First-principles data

compound; system; functional; remark; E_seg,min (bulk interstitial reference in CoSi2, negative = bound) [eV]
interstitial O at the Si-terminated CoSi2(111)/N-terminated WC-type TaN(0001) coincidence interface; one solute atom per 0.86 nm², matched at 7:12 surface cells, rotated by 10.9°, TaN strained by -2.2% and -2.2%; PBEsol; "not checked against measurements; an idealized interface, with no sites tried inside the TaN; a lower structure may exist; the clean interface may be only metastable"; -1.27